Calculated properties

Within r²SCAN, LaMg2Zn4 (I4/mmm) is found to have a bulk resistivity times mean free path along the axis where the product is largest of 20.1 ×10⁻¹⁶ Ω m².
Within r2SCAN+U, Rb2CuCl4·2H2O (P42/mnm) is found to have a distance between the nearest oxygen and hydrogen atoms of 0.98 Å, a distance between the nearest copper and oxygen atoms of 1.96 Å, a distance between the nearest hydrogen and chlorine atoms of 2.13 Å, a distance between the nearest copper and chlorine atoms of 2.27 Å and a distance between the nearest rubidium and chlorine atoms of 3.38 Å.
Within r2SCAN+U+rVV10, MnHfF6 (C2/m) is found to have a ⟨q_Bader⟩(Mn) of 1.68 e, a ⟨q_Bader⟩(Hf) of 2.92 e and a ⟨q_Bader⟩(F) of -0.77 e.
Within HSE06, Ba4CaCl10 (R-3m) is found to have a theoretical band gap of 6.5 eV.
Within r2SCAN+U, BaCoNbO5 (C2/c) is found to have a net spin moment of 0.0 μ_B/atom.
Within r2SCAN+U, BaV2(P2O7)2 (C2/c) is found to have a valence band effective density of states N_v at 300 K of 6.3e+20 cm^-3, an energy separation to the next valence band of the same spin of 0.00 eV and an energy spacing ΔE between the α- and β-spin valence-band tops of 0.22 eV.
Within r2SCAN+U, NiSO4 (Pmn2_1) is found to have a bulk modulus B of 95 GPa.
RbNaAl2Si2 (P4mm) was studied in r²SCAN, where its reflectance (λ = 450 nm) equals 46 %, its reflectance (λ = 550 nm) equals 40 %, its reflectance (λ = 633 nm) equals 40 % and its reflectance (λ = 650 nm) equals 41 %.
Ba3CdTa2O9 (P-3m1) was studied in r²SCAN, where its electron density-of-states effective mass equals 1.4 m0, its electron effective density of states (Nc) at 300 K equals 4e+19 cm^-3, its energy separation to the next conduction band equals 0.14 eV, its m_h* equals 1.4 m0, its hole density-of-states effective mass equals 8.4 m0 and its valence band effective density of states N_v at 300 K equals 6.1e+20 cm^-3.
Within r²SCAN, YPt4Ga2 (P42/mnm) is found to have a CIELAB lightness L* of 80, an a* of 2, a CIELAB b* of 3 and a colour coordinate C* (CIELAB) of 3.
Within r²SCAN, Pd2Te (I4/mmm) is found to have a DOS at E_F with SOC of 0.48 per eV per atom.
Nb5SnGe2 (I4/mcm) was studied in r²SCAN, where its ε_2 at 3 eV excluding the intraband (Drude) term equals 14 and its ε_2 at 5 eV excluding the intraband (Drude) term equals 11.
NaH2I3 (Cmc2_1) was studied in r2SCAN+rVV10, where its magnitude of C_Q(H) equals 0.094 MHz and its highest H NQR frequency equals 0.071 MHz.
Within r²SCAN, Mg4ZrRh5 (P4/mmm) is found to have an absorption cross section per particle volume (C_abs/V) for a small sphere immersed in water, 400 to 700 nm of 21 μm²/μm³ and an absorption cross section per particle volume (C_abs/V) for a small sphere immersed in water, 700 to 1350 nm of 6.4 μm²/μm³.
Sc3Mg5 (Im-3m) was studied in r²SCAN, where its volume per atom equals 23 Å^3/atom.
Within r2SCAN+U, KPbCeCl6 (P-31c) is found to have a site-resolved magnetic moment (Ce) of 0.99 μ_B.
Within r²SCAN, LaMg2Zn3 (P6/mmm) is found to have an E_form of -0.2 eV per atom.
LaYCo2Sn2C (Cm) was studied in r²SCAN, where its electronic density of states at the Fermi level N(E_F) equals 0.55 per eV per atom.
Within r²SCAN, Ca2ZnIn2 (C2/m) is found to have a reflectance (λ = 450 nm) of 52 %, a reflectance (λ = 550 nm) of 59 %, a reflectance (λ = 633 nm) of 61 % and a reflectance (λ = 650 nm) of 62 %.
Nb6Zn6N (Fd-3m) was studied in r²SCAN, where its ε_2 at 0.5 eV excluding the intraband (Drude) term equals 50, its ε_2 at 0.75 eV excluding the intraband (Drude) term equals 70, its ε_2 at 1 eV excluding the intraband (Drude) term equals 45, its ε_2 at 1.25 eV excluding the intraband (Drude) term equals 35, its ε_2 at 1.5 eV excluding the intraband (Drude) term equals 30 and its ε_2 at 2 eV excluding the intraband (Drude) term equals 26.
Within r²SCAN, Ir2P (Fm-3m) is found to have a ⟨q_Bader⟩(Ir) of -0.17 e and a ⟨q_Bader⟩(P) of 0.33 e.
Ba2Pd4Ge3As (P-4m2) was studied in r²SCAN, where its bulk resistivity times mean free path along the axis where the product is largest equals 61.1 ×10⁻¹⁶ Ω m².
Ti5InAl4 (P4/mmm) was studied in r²SCAN, where its bulk modulus B equals 118 GPa.
Within r2SCAN+rVV10, Ag4Br2Cl5 (P-1) is found to have an E_form of -0.5 eV per atom.
SrMg6Zn4 (P-6m2) was studied in r²SCAN, where its shear modulus equals 28.8 GPa, its Young modulus equals 71.2 GPa, its Poisson's ratio ν equals 0.24, its ρ equals 3.53 g/cm^3, its bulk modulus under hydrostatic loading equals 45.2 GPa and its universal anisotropy index A^U equals 0.21.
Within r²SCAN, Y4Rh3Ga16 (P4/mmm) is found to have a bulk resistivity times mean free path along the axis where the product is largest of 71.4 ×10⁻¹⁶ Ω m².
Within r²SCAN, Ca2ZnAs2 (Cmc2_1) is found to have a ⟨q_Bader⟩(Ca) of 1.43 e, a ⟨q_Bader⟩(Zn) of 0.35 e and a ⟨q_Bader⟩(As) of -1.60 e.
As measured, TlF (Pbcm) has a bulk modulus of 19.1 GPa. Within r2SCAN+rVV10, TlF (P4/nmm) is found to have a bandgap pressure coefficient α_P of -114 meV/GPa, a theoretical hydrostatic deformation potential of the gap (dE_g/dlnV) of 2.78 eV, a theoretical a_V (lowest direct gap) of 2.01 eV and a bulk modulus under hydrostatic loading of 24.3 GPa.
Ca2AgZnF8 (P-1) was studied in HSE06, where its theoretical direct band gap equals 3.37 eV.
Mg2ZrAg3 (P4/mmm) was studied in r²SCAN, where its shear modulus equals 34.9 GPa, its Young modulus equals 91.6 GPa, its Poisson's ratio ν equals 0.31, its ρ equals 6.86 g/cm^3, its bulk modulus under hydrostatic loading equals 81.5 GPa and its universal anisotropy index A^U equals 1.6.
La2Au3InAl4 (P-4m2) was studied in r²SCAN, where its electron occupation of the 5d subshell per lanthanum atom equals 2.2, its centre of gravity of the occupied La 5d states with respect to the Fermi energy equals -2.16 eV, its electron occupation of the 4f subshell per lanthanum atom equals 0.1, its centre of gravity of the occupied La 4f states with respect to the Fermi energy equals -1.78 eV, its electron occupation of the 5d subshell per gold atom equals 9.5 and its centre of gravity of the occupied Au 5d states with respect to the Fermi energy equals -5.41 eV.
HfPd7Ga2 (I4/mmm) was studied in r²SCAN, where its real part of the dielectric constant at a wavelength of 633 nm equals 3.1 and its Im(ε) at 633 nm equals 31.